DFT results

| Formula | Functional | Remark | on-terrace surface-diffusion hopping rate per path at 250 °C [s⁻¹] | on-terrace surface-diffusion hopping rate per path at 400 °C [s⁻¹] |
|---|---|---|---|---|
| Mn monomer at an A step (square microfacet) on Pd(111) | transition-state theory on r²SCAN+rVV10 with PBEsol's prefactor | this method missed its lab check on barriers; the slab's magnetism may be an artefact; only a scale, as the barrier is under 3 kT | 2.4e+11 | 4e+11 |